Formula; Symmetry; System; Functional; Remark; Result
Ge(110), with one H on each top Ge atom; -; etch step (*Ge)(*GeH)2GeF + HF(g) + H2O(g) → (*GeH)2GeF2 + *GeH + H2O(g) (HF breaking the Ge-Ge back bond, with H2O as the proton's relay), 1.36 nm² cell; r2SCAN+rVV10; -; "newly formed Ge–F bond distance in the product state 1.75 Å; newly formed Ge–H bond distance in the product state 1.54 Å"
formation of [LaCl2]⁻ together with rearranged [NiPr2]⁺ by electron impact on LaCl2(NiPr2)(g); -; -; PBE0-D3(BJ)//ωB97X-D3(BJ); not checked against measurements; 0 K thermochemical threshold energy 7.18 eV
F migration toward the Si-terminated (011) face of PtSi from below; -; axes b < a < c, 1.3 F atoms/nm², from its most stable site up to 2.37 Å deep to that on the surface; BEEF-vdW on rescaled rev-vdW-DF2 geometries; "not checked against measurements; the saddle leads to a state with a displaced host atom"; overall activation energy (no ZPE) 1.18 eV
yttrium aluminum nitride (YAl3N4); No. 8; barium incorporated on the aluminum sublattice, chemically ordered alloy, 2a site, 4 N neighbors, mean bond length 1.96 Å; r2SCAN with HSE06 band edges + a polaron self-interaction correction; this method missed its lab check on levels; "ZPL (e⁻ capture at q = 0) 3.02 eV; relaxation energy E_rel (electron capture, initial charge 0) 0.68 eV; avg. phonon energy (e⁻ capture at q = 0) 63 meV; Huang–Rhys factor (lower bound) for electron capture in the 0 charge state 10.7; classical electron capture barrier for charge state 0 2.01 eV; emission FWHM at 300 K for electron capture in charge state 0 0.53 eV"
cubic BN; -; rhodium incorporated on the boron sublattice; DD-RSH-CAM; -; "closest rhodium–nitrogen distance, charge state +2 1.81 Å; off-center distance of the Rh dopant, charge state +2 0.03 Å; closest rhodium–nitrogen distance, charge state +1 1.84 Å; off-center distance of the Rh dopant, charge state +1 0.09 Å; closest rhodium–nitrogen distance, charge state 0 1.86 Å; off-center distance of the Rh dopant, charge state 0 0.01 Å"
amorphous HfO2 surface at a coverage of 6.7 OH per nm²; -; "surface Hf atom (bonded to 6 O, and to F of the adsorbate; 3.3 Å below the adsorbate-free surface's top heavy atom) beside intact adsorbed SF4, at a coverage of 0.84/nm²"; PBEsol ΔSCF on r2SCAN+rVV10 geometries; "its lab check passed, but had no case like this; one small patch, and a learned potential made the glass; its calibration, in a metal, may not carry over; less sure for a transition metal in a compound"; Hf 4f7/2 core-level binding energy (CLBE, from the surface's pre-adsorption vacuum level, aligned to one measured peak) 20.52 eV
S-covered 4H-SiC(11-20) (bare starting surface, 7.5 S nm⁻²); -; reaction 1/2 S2(g) → S(surface), surface unit cell of 1.07 nm²; rev-vdW-DF2//r2SCAN+rVV10; r2SCAN+rVV10 missed its lab check on metals; "average reaction energy from zero to this coverage -2.25 eV; interval-averaged reaction energy (coverage from 3.7/nm² to the current coverage) -2.09 eV"
amorphous oxide of Ga and Zn in the atomic ratio 2:1; -; "O atom (of a hydroxyl; neighbours Ga at 1.88 Å (which has 4 O), Ga at 1.88 Å (4 O); H at 1.015 Å; 1.01 Å from the defect) at interstitial H (charge +1; as a hydroxyl; nearest metals Ga at 2.4 Å, Ga at 2.6 Å, Zn at 2.6 Å, Ga at 2.6 Å and Zn at 3.2 Å)"; HSE06 ΔSCF on r2SCAN geometries; "a learned potential made the glass; without the cell's charged background, about 0.2 eV higher per unit of positive charge"; ΔBE(O 1s) relative to the O mean in the defect-free film 1.49 eV